Calculated properties

A Zn atom (neighbours O at 1.86, 1.93, 2.00 and 2.06 Å; nearest metal In at 2.93 Å; 4.37 Å from the defect) at interstitial H (charge 0; as H on metal; nearest metals Zn at 1.7 Å, Zn at 1.7 Å, In at 2.8 Å, Zn at 3.0 Å and In at 3.0 Å) in amorphous In-Zn oxide (In:Zn = 1:5) was studied in HSE06 on r2SCAN geometries (remark: a learned potential made the glass; the structure isn't a minimum in HSE06; the isotropic part lacks core polarization; this form is never the stable one in HSE06), where its zinc-67 isotropic hyperfine constant equals -58.2 MHz, its ⁶⁷Zn hyperfine principal value (smallest in magnitude) equals -50.0 MHz, its zinc-67 principal hyperfine parameter A of intermediate magnitude equals -54.6 MHz and its largest-magnitude ⁶⁷Zn A-tensor principal component equals -70.2 MHz.

An O monovacancy (V$_{O}$) in monoclinic hafnium oxide in P2$_{1}$/c, monoclinic (3-fold Hf-coordinated O site, mean distance 2.08 Å, total magnetic moment 1 μB for q = +1 and 0 μB for q = 0, metastable configuration for q = 0) was studied in r²SCAN (remark: such barriers missed their lab check, and real ones can be far lower), where its E$_{b}$,n (classical, CC diagram, q = +1 before capture) equals 0.03 eV and its non-radiative electron-capture barrier by Marcus theory, starting from charge state +1 equals 0.02 eV.

Within r2SCAN+rVV10, the band of the Mo-F stretch of F bonded to Mo (mixed with the bend of OH bonded to two Al; the higher in wavenumber of 2 such; one mode per cell) at the reacting site after the step O-H* + MoF6 → O-MoF5* + HF on OH-terminated α-Al$_{2}$O$_{3}$(0001) with 15.3 bridging OH nm⁻² (1.4 nm² per periodic cell) (remark: not checked against measurements; the product may have lower forms) is found to have an I$_{IR}$ per cell (E ⊥ surface) of 49 km/mol.

Within RPBE on rescaled r2SCAN geometries, Ar bound to the Cu vacancy in copper dialuminide in I4/mcm, tetragonal (Ar with 11 Al and 3 Cu neighbors, one Al having left its site to become an antisite on the Cu sublattice) (remark: not checked against measurements; the small cell strains the interstitial, raising its energy) is found to have an interstitial Ar–vacancy binding energy without zero-point correction (positive = attractive) of 1.59 eV and an E$_{b}$(Ar–vacancy) for interstitial Ar (positive = bound, incl. r²SCAN ZPE) of 1.59 eV.

Within ωB97M-V//ωB97X-D3(BJ), dissociative electron ionisation of an isolated VOBr molecule giving neutral VBr, O⁺ and 2 outgoing electrons (remark: not checked against measurements) is found to have an E$_{th}$ (thermochemical, 0 K) of 20.08 eV.

Within LAK on r2SCAN geometries, an O atom (bonded to 3 In and 1 Ga at 1.93 to 2.31 Å) in amorphous InGaZnO4 (cooled at 270 K/ps) (defect-free, quenched sample 8) (remark: such values missed their lab check; a learned potential made the glass) is found to have an oxygen-17 quadrupolar coupling C_Q of -2.55 MHz.

An N atom (bonded to 2 C and Ti, and to Si of the surface; one of 2 alike) of intact adsorbed Ti(NMe2)4 on Si(100)-p(2×2) (clean, buckled dimers) (coverage = 0.85/nm2) was studied in r2SCAN ΔSCF on r2SCAN+rVV10 geometries (remark: not checked against measurements; partly dissociated, with a bond stretched by over 18%), where its N 1s core-level shift with respect to N bound to 2 C and Ti in gaseous Ti(NMe2)4 equals 1.40 eV, its initial-state part of the N 1s shift (relative to N bonded to 2 C and Ti in gaseous Ti(NMe2)4) equals 3.00 eV and its final-state (screening) part of the N 1s shift (relative to N bonded to 2 C and Ti in gaseous Ti(NMe2)4) equals -1.60 eV.

the aqueous cleavage of the Si-H bond of SiH(SiH3)2-H (a cluster model of silicon) by water (helped by F⁻) (3 extra explicit H2O, [etchant] = 1 M, associative pathway) was studied in LC-ωPBE-D3(BJ)/SMD//B3LYP-D4 (remark: this method missed its lab check; the change with temperature is unreliable), where its log10(k$_{Eyring}$/s⁻¹) per bond at 80 °C with 1 mol/L etchant equals -5.7.

Within r2SCAN+rVV10, wurtzite-type GaN with yttrium substituted on 8.33% of the cation sites ((0001) layer biaxially strained by -3%, one Ga$_{44}$Y$_{4}$N$_{48}$ quasirandom cell, no configurational averaging) (remark: not checked against measurements) is found to have a unit-cell parameter a of 3.135 Å and a c-axis length of 5.315 Å.

Within HSE06+rVV10 on r2SCAN+rVV10 geometries, one Pt adatom on freestanding monolayer h-BN with a single V_B, in-plane lattice expanded by 4% biaxially (adatom at its adsorption site, supercell with 71 sheet atoms) is found to have a highest occupied eigenvalue aligned to the electrostatic vacuum potential on the atom's side of -5.20 eV and an absolute LUMO level on the vacuum scale, atom side of -3.62 eV.

Within r2SCAN+rVV10, SiMe3(OMe) adsorbed on a free monolayer of MoS2 (not dissociated, surface concentration 0.72E14 cm-2) is found to have an E$_{def}$,surf of 0.00 eV, an E(adsorbate in adsorbed geometry) − E(relaxed free adsorbate) of 0.01 eV, an interaction energy of the deformed adsorbate and surface of -0.44 eV and an E$_{c}$^nl contribution to E$_{ads}$ of -0.34 eV.

Within r²SCAN, an In atom (bonded to 5 O and 1 H; to 6 O without the defect; 2.18 Å from the defect) at an O vacancy holding two H (charge 0; as two H on metals; the missing O was bonded to 3 In and 1 Ga; nearest metals In at 2.2 Å, In at 2.2 Å, In at 2.2 Å, Ga at 2.3 Å and In at 3.1 Å) in amorphous In-Ga-Zn oxide (In:Ga:Zn = 4:1:1) (remark: not checked against measurements; a learned potential made the glass; with the core hole its sign may differ) is found to have an In 1s binding energy shift in the initial-state approximation, relative to the In mean in the pristine film of 0.20 eV and an initial-state indium 1s core-electron binding energy minus that of the same atom without the defect of 0.32 eV.

Bis(cyclopentadienyl)ruthenium adsorbed on clean W(110) (in-plane cell area 1.13 nm²) was studied in rev-vdW-DF2//r2SCAN+rVV10 (remark: this method missed its lab check on desorption; crowded by its periodic images; the adsorbed molecule has a nearly broken bond), where its molecular E$_{ads}$, negative for exothermic adsorption equals -2.97 eV.

A Mo-for-Ga substitution (Mo$_{Ga}$) in gallium nitride (net charge +3 per defect, number density 1 x 10^20/cm^3, scattering by free charge carriers excluded) was studied in HSE06 (partly with r2SCAN force constants) + T-matrix and Boltzmann transport (remark: the same calculation in r2SCAN missed its lab check on dopants that give free carriers; the defect's scattering is probably a little low; from a small supercell, whose images affect the defect strongly), where its average phonon-defect scattering rate at 1 THz due to force-constant changes only equals 0.064 ns⁻¹, its average phonon-defect scattering rate at 1.5 THz due to force-constant changes only equals 0.34 ns⁻¹, its average phonon-defect scattering rate at 2 THz due to force-constant changes only equals 1.1 ns⁻¹, its average phonon-defect scattering rate at 3 THz due to force-constant changes only equals 6.9 ns⁻¹, its average phonon-defect scattering rate at 4 THz due to force-constant changes only equals 35 ns⁻¹ and its average phonon-defect scattering rate at 6 THz due to force-constant changes only equals 93 ns⁻¹.

Within LDA, rutile TiO2 ((101) film strained 50% of the way to the lattice of WO2, space group P1, the ideal rutile cell's axes) (remark: the same calculation in r2SCAN+rVV10 missed its lab check; r2SCAN+rVV10 missed a lab check of how strain shifts anatase's soft mode; undoped rutile TiO2 comes out much too soft) is found to have a frequency of the soft mode polarized along a of 82 cm^-1, a soft-mode frequency ω$_{s}$ in the b direction of 82 cm^-1, a soft-mode wavenumber along c of 82 cm^-1, a soft-mode dielectric strength normalised to the sum over all polar phonons (E ∥ a) of 0.24, a fraction of the b-axis ionic permittivity due to the soft mode of 0.12 and a fraction of the c-axis ionic permittivity due to the soft mode of 0.38.

Within HSE06, vanadium (V, which isn't a vacancy) on Si's site in alpha-quartz SiO2 in P3221 (charge -1, spin 1, about C2 symmetry, nucleus: O with 2 Si at 1.60 to 1.63 Å, 3.56 Å from the atom with the most spin, mean of 4 alike) is found to have a smallest-magnitude principal value of the ¹⁷O hyperfine tensor of -0.08 MHz, an intermediate-magnitude principal value of the ¹⁷O hyperfine tensor of -0.13 MHz, a ¹⁷O A-tensor eigenvalue of largest magnitude of -0.79 MHz and a core-polarisation term of the isotropic ¹⁷O HFCC of 0.01 MHz.

A Ga atom (neighbours O at 1.86, 1.92, 1.95, 1.99 and 2.02 Å; nearest metal Ga at 2.83 Å; 2.03 Å from the defect) at an O vacancy (charge +1; the missing O was bonded to 3 Ga; nearest metals Ga at 1.7 Å, Ga at 2.0 Å, Ga at 2.1 Å, Ga at 2.8 Å and Ga at 3.4 Å) in amorphous In-Ga-Zn-O (In:Ga:Zn = 1:4:1) was studied in LAK on r2SCAN geometries (remark: not checked against measurements; a learned potential made the glass; the isotropic part lacks core polarization; this form is never the stable one in HSE06), where its isotropic hyperfine coupling a$_{iso}$ of gallium-69 equals 60.0 MHz, its smallest-magnitude ⁶⁹Ga A-tensor principal value equals 51.0 MHz, its intermediate-magnitude ⁶⁹Ga A-tensor principal component equals 51.0 MHz and its principal value of A(⁶⁹Ga) with the largest magnitude equals 77.0 MHz.

Within r2SCAN+rVV10, bis(diethylamino)silane adsorbed on a full inhibitor layer of butanethiol (bound by BuSH → C4H9S* + ½ H2; 5.9 per nm²), less one molecule per cell, on clean Mo(110) (in-plane cell area 1.54 nm²) is found to have a shortest silicon–hydrogen distance, from the molecule to an inhibitor of 2.88 Å, a height of the precursor's Si relative to the undisturbed layer's topmost non-H atom of 2.3 Å and a net Bader charge of the adsorbed molecule of 0.02 e.

HCl-adsorbed hydroxylated β-Ga$_{2}$O$_{3}$(010) (1.5 HCl/nm² on a surface with 5.8 terminal and 5.8 bridging OH/nm²) (1.37 nm² slab cell) was studied in r2SCAN+rVV10, where its avg. Bader partial charge, added H on 1 O equals 0.64 e and its average H–O bond length of added H bonded to 1 O equals 0.972 Å.

A Zn atom (bonded to 4 O; 3.41 Å from the defect) at interstitial H (charge -1; as H on metal; nearest metals In at 1.8 Å, In at 1.9 Å, Zn at 2.9 Å, In at 3.0 Å and Zn at 3.4 Å) in amorphous indium zinc oxide with an atomic In:Zn ratio of 2:1 was studied in HSE06 on r2SCAN geometries (remark: such values missed their lab check; a learned potential made the glass; usually not the lowest form at this charge), where its C_Q(⁶⁷Zn) equals 17.4 MHz.

the gas-phase reaction MoO2Br2 + C6H5OH → MoO(OC6H5)(OH)Br2 (second reactant: a molecular model of a phenolic hydroxyl; surface modeled: an oxidised carbon mask, or a resist) was studied in transition-state theory with Eckart tunneling on ωB97M-V//ωB97X-D3(BJ) (remark: not checked against measurements), where its log10(k$_{∞}$/cm³ molecule⁻¹ s⁻¹) at 100 °C equals -25.9, its log10(k$_{∞}$/cm³ molecule⁻¹ s⁻¹) at 200 °C equals -23.9, its log10(k$_{∞}$/cm³ molecule⁻¹ s⁻¹) at 300 °C equals -22.5 and its log10(k$_{∞}$/cm³ molecule⁻¹ s⁻¹) at 400 °C equals -21.5.

O$_{3}$* → O$_{2}$* + O* on Rh(111) was studied in harmonic transition-state theory on r2SCAN+rVV10//rev-vdW-DF2 (remark: the same calculation in rev-vdW-DF2 missed its lab check on barriers; it probably has a faster way to split; no saddle, as the path falls straight to the products; the slab's lower magnetic state isn't used; a reactant or product has no intact minimum), where its log₁₀(k_−1/s⁻¹), reverse step, per site with θ = 1 for each reacting adsorbate, T = 300 °C equals -9.8.

Within PBEsol on HSE06 geometries, N on the Si site (N$_{Si}$) in beta-silicon nitride in P6$_{3}$/m, hexagonal (charge +2, spin 1/2, about Cs symmetry, nucleus: N with 3 N at 1.33 to 1.35 Å, part of the defect, 2.58 Å from the atom with the most spin) is found to have a ¹⁴N Fermi contact hyperfine constant of -0.13 MHz, a ¹⁴N anisotropic hyperfine constant b (A∥ = a + 2b) of 0.19 MHz, a quadrupolar coupling constant C$_{Q}$ for nitrogen-14 of -1.61 MHz and a spin density integrated over the atom's Voronoi cell of -0.001 electrons.

Within scalar-relativistic r2SCAN, an isolated system of one neutral tin atom and one neutral rhenium atom (lowest-lying state found, measured from the free-atom dissociation limit) (remark: not checked against measurements; lacks spin-orbit coupling, which matters here) is found to have an interaction energy at a separation of 1.1 Å of 185.6 eV, an interaction energy at a separation of 1.2 Å of 121.3 eV, an interaction energy at a separation of 1.3 Å of 79.70 eV, an interaction energy at a separation of 1.4 Å of 52.53 eV, an interaction energy at a separation of 1.5 Å of 34.38 eV and an interaction energy at a separation of 1.6 Å of 22.12 eV.